Computed values

With r2SCAN+rVV10, we obtain for Hf$_{0.5}$Zr$_{0.5}$O$_{2}$ with the antipolar Pbca structure (Hf$_{16}$Zr$_{16}$O$_{64}$ SQS supercell, one configuration, matched to the polar phase's (001) plane at -2% biaxial strain, own lowest-energy orientation) a unit-cell volume per cation site of 33.32 Å3 and an in-plane film stress, averaged over the two in-plane directions (tensile > 0) of 0.6 GPa. Calculations on polar o-phase HfO$_{2}$ with Zr on 50% of cation sites, the dopants occupying neighbouring cation planes one after another, perpendicular to the Pca2_1 c axis (no applied stress or strain, modeled with a Hf$_{16}$Zr$_{16}$O$_{64}$ cell) with r2SCAN+rVV10 yield a unit-cell volume per cation site of 33.49 Å3 and an average polar distortion amplitude per anion, measured from the fluorite positions of 0.288 Å. With r2SCAN+rVV10, we obtain for wz-GaN with a cation-site Sc concentration of 41.7% ((0001) film, biaxial strain ε = -2%, one quasi-random cation arrangement in a Ga$_{28}$Sc$_{20}$N$_{48}$ cell) a unit-cell volume per cation site of 24.51 Å3, an axial ratio of 1.624, an average internal cell parameter u, in units of c of 0.3797 and an in-plane film stress, averaged over the two in-plane directions (tensile > 0) of -5.5 GPa. With r2SCAN+rVV10, we obtain for Al-doped polar orthorhombic (Pca2_1) ZrO$_{2}$ with Al on 6.25% of cation sites, compensating vacancies on 1.56% and uncompensated vacancies on 3.12% of the O sites (relaxed lattice parameters and positions (zero stress), one Zr$_{30}$Al$_{2}$O$_{61}$ SQS, no configurational averaging) a unit-cell volume per cation site of 33.30 Å3 and an average polar distortion amplitude per anion, measured from the fluorite positions of 0.253 Å. With r2SCAN+rVV10, we obtain for Pca2_1 HfO$_{2}$:(Al,Sc) with 6.25% Al and 6.25% Sc on the cation sublattice and 3.12% charge-compensating V_O on the O sublattice (stress-free, one Hf$_{28}$Al$_{2}$Sc$_{2}$O$_{62}$ SQS, most favourable unconstrained ferroelectric reversal path identified in a cell of 32 f.u.) a volume per cation site (TS) of 32.75 Å3 and a computed band gap (at the transition state) of 4.66 eV. Calculations on m-phase ZrO$_{2}$ (P21/c) with a germanium content of 6.25% of all cations (Zr$_{30}$Ge$_{2}$O$_{64}$ SQS supercell, one configuration, matched to the polar phase's (111) plane at 0% biaxial strain, own lowest-energy orientation) with r2SCAN+rVV10 (remark: the monoclinic phase is strongly distorted) yield a unit-cell volume per cation site of 35.25 Å3 and an in-plane film stress, averaged over the two in-plane directions (tensile > 0) of 3.5 GPa. With r2SCAN+rVV10, we obtain for zinc blende GaN with Ca on 12.5% of the cation sites and Si on 12.5% of the cation sites (stress-free, one quasi-random Ga36Ca6Si6N48 cell) a unit-cell volume per cation site of 23.30 Å3. Calculations on Lu- and Ta-codoped o-HfO$_{2}$ (Pca2₁), Lu at 6.25% and Ta at 6.25% of the cation sublattice (stress-free, one Hf$_{28}$Lu$_{2}$Ta$_{2}$O$_{64}$ SQS, most favourable unconstrained ferroelectric reversal path identified in a cell of 32 f.u.) with r2SCAN+rVV10 yield a volume per cation site (TS) of 32.90 Å3 and a computed band gap (at the transition state) of 4.15 eV. Calculations on Pca2_1 Hf$_{0.5}$Zr$_{0.5}$O$_{2}$:(La,Sc) with 6.25% La and 6.25% Sc on the cation sublattice and 3.12% charge-compensating V_O on the O sublattice (relaxed lattice parameters and positions (zero stress), one Hf$_{14}$Zr$_{14}$La$_{2}$Sc$_{2}$O$_{62}$ SQS, no configurational averaging) with r2SCAN+rVV10 (remark: the polar phase is strongly distorted) yield a unit-cell volume per cation site of 34.10 Å3 and an average polar distortion amplitude per anion, measured from the fluorite positions of 0.197 Å. With r2SCAN+rVV10, we obtain for polar orthorhombic (Pca21) HfO$_{2}$ with Y on 6.25% of the cation sites and compensating vacancies on 1.56% of the O sites (fully relaxed, one Hf$_{30}$Y$_{2}$O$_{63}$ SQS, uniform shift-across (SA) switching path through Pbcm, O passing through the cation planes) a volume per cation site (TS) of 32.76 Å3 and a computed band gap (at the transition state) of 3.77 eV. With r2SCAN+rVV10, we obtain for AlN (wurtzite), Ca content 16.7% and Zr content 16.7% of cation sites ((0001) film, biaxial strain ε = -3%, one quasi-random cation arrangement in an Al$_{32}$Ca$_{8}$Zr$_{8}$N$_{48}$ cell) a unit-cell volume per cation site of 23.60 Å3, an axial ratio of 1.654, an average internal cell parameter u, in units of c of 0.3768 and an in-plane film stress, averaged over the two in-plane directions (tensile > 0) of -8.8 GPa. With r2SCAN+rVV10, we obtain for Gd-doped zinc-blende GaN (33.3% of cations replaced) (relaxed lattice parameters and positions (zero stress), one Ga$_{32}$Gd$_{16}$N$_{48}$ SQS, no configurational averaging) a unit-cell volume per cation site of 26.89 Å3. With r2SCAN+rVV10, we obtain for hexagonal wurtzite GaN having Mg on 12.5% of its cation sites and compensating vacancies on 4.17% of its N sites (zero stress, one Ga$_{42}$Mg$_{6}$N$_{46}$ SQS supercell, coherent switching path through the planar layered-hexagonal structure) a volume per cation site (TS) of 22.34 Å3, a transition-state c/a ratio of 1.368 and a computed band gap (at the transition state) of 0.31 eV. Calculations on polar orthorhombic (Pca21) Hf$_{0.5}$Zr$_{0.5}$O$_{2}$ with Co on 3.12% of the cation sites and compensating vacancies on 1.56% of the O sites (relaxed lattice parameters and positions (zero stress), one Zr$_{16}$Hf$_{15}$CoO$_{63}$ SQS, no configurational averaging) with r2SCAN+rVV10 yield a unit-cell volume per cation site of 33.49 Å3, an average polar distortion amplitude per anion, measured from the fluorite positions of 0.274 Å and a total spin moment of the supercell, FM-initialized of 3 μ_B. With r2SCAN+rVV10, we obtain for Pca2_1 Hf$_{0.5}$Zr$_{0.5}$O$_{2}$:(Y,Ti) with 6.25% Y and 3.12% Ti on the cation sublattice and 1.56% charge-compensating V_O on the O sublattice (relaxed lattice parameters and positions (zero stress), one Zr$_{15}$Hf$_{14}$Y$_{2}$TiO$_{63}$ SQS, no configurational averaging) a unit-cell volume per cation site of 33.79 Å3 and an average polar distortion amplitude per anion, measured from the fluorite positions of 0.265 Å. With r2SCAN+rVV10, we obtain for orthorhombic Pca21 ZrO$_{2}$ in which Ge occupies 12.5% of the cation sites as a cluster of neighbouring dopants (Zr$_{28}$Ge$_{4}$O$_{64}$ cell at zero stress, most favorable ferroelectric switching path found without constraints in 32 formula units) a volume per cation site (TS) of 33.52 Å3 and a computed band gap (at the transition state) of 4.15 eV. With r2SCAN+rVV10, we obtain for Y- and Ta-codoped o-Hf$_{0.5}$Zr$_{0.5}$O$_{2}$ (Pca2₁), Y at 3.12% and Ta at 3.12% of the cation sublattice (stress-free, one Hf$_{15}$Zr$_{15}$YTaO$_{64}$ SQS, most favourable unconstrained ferroelectric reversal path identified in a cell of 32 f.u.) a volume per cation site (TS) of 33.55 Å3 and a computed band gap (at the transition state) of 4.42 eV. Calculations on wz-GaN with a cation-site B concentration of 2.08% (relaxed lattice parameters and positions (zero stress), one Ga$_{47}$BN$_{48}$ SQS, no configurational averaging) with r2SCAN+rVV10 yield a unit-cell volume per cation site of 22.34 Å3, an axial ratio of 1.629 and an average internal cell parameter u, in units of c of 0.3767. Calculations on polar o-HfO$_{2}$ with 6.25% of the cations replaced by Si (Hf$_{30}$Si$_{2}$O$_{64}$ SQS supercell, one configuration, matched to the polar phase's (001) plane at -1% biaxial strain, own lowest-energy orientation) with r2SCAN+rVV10 yield a unit-cell volume per cation site of 32.50 Å3 and an in-plane film stress, averaged over the two in-plane directions (tensile > 0) of -4.2 GPa. With r2SCAN+rVV10, we obtain for wz-AlN with La on 16.7% of all cation sites, ordered into alternate cation layers along c (zero stress, Al$_{40}$La$_{8}$N$_{48}$ supercell, homogeneous polarization switching via the layered hexagonal phase) a volume per cation site (TS) of 24.05 Å3, a transition-state c/a ratio of 1.151 and a computed band gap (at the transition state) of 1.44 eV. Calculations on Mg+Si co-substituted AlN in the zinc blende structure (cation site fractions: Mg 4.17%, Si 4.17%) (relaxed lattice parameters and positions (zero stress), one Al$_{44}$Mg$_{2}$Si$_{2}$N$_{48}$ SQS, no configurational averaging) with r2SCAN+rVV10 yield a unit-cell volume per cation site of 20.85 Å3. Calculations on wz-Al$_{0.67}$Sc$_{0.33}$N with a cation-site B concentration of 16.7% ((0001) film, biaxial strain ε = -1%, one quasi-random cation arrangement in an Al$_{24}$Sc$_{16}$B$_{8}$N$_{48}$ cell) with r2SCAN+rVV10 yield a unit-cell volume per cation site of 21.54 Å3, an axial ratio of 1.538, an average internal cell parameter u, in units of c of 0.4037 and an in-plane film stress, averaged over the two in-plane directions (tensile > 0) of -3.0 GPa. Calculations on polar orthorhombic (Pca21) HfO2 with Ba on 3.12% of the cation sites and compensating vacancies on 1.56% of the O sites ((001) film at -1% biaxial strain, one quasi-random Hf31BaO63 cell) with r2SCAN+rVV10 yield a unit-cell volume per cation site of 32.97 Å3, an average polar distortion amplitude per anion, measured from the fluorite positions of 0.298 Å and an in-plane film stress, averaged over the two in-plane directions (tensile > 0) of -4.7 GPa. Calculations on polar orthorhombic (Pca21) HfO2 with Zr on 25% of the cation sites, with the dopants filling adjacent cation planes in turn, normal to the polar phase's b axis (stress-free, Hf24Zr8O64 cell, lowest unconstrained path found for polarization reversal in 32 formula units) with r2SCAN+rVV10 yield a volume per cation site (TS) of 33.04 Å3 and a computed band gap (at the transition state) of 4.66 eV.